First-principles data

Q: What does r2SCAN+U give for SrCa7Mn6Ti2O23 (space group P1, no. 1)?
A: The Sr 4d contribution to N(EF) in states per eV per Sr atom is 0.003, the Ca 3d contribution to N(EF) in states per eV per Ca atom is 0.004, the Mn 3d contribution to N(EF) in states per eV per Mn atom is 0.25, the Ti 3d contribution to N(EF) in states per eV per Ti atom is 0.008 and the O 2p contribution to N(EF) in states per eV per O atom is 0.041.

Q: What does DFT-r2SCAN give for MnPtCuGa (space group F-43m, no. 216)?
A: The shear elastic modulus is 25.8 GPa, the tensile modulus is 73.4 GPa, the Poisson ratio is 0.42, the ρ is 11.4 g/cm^3, the bulk modulus (K) is 156 GPa and the universal anisotropy is 72.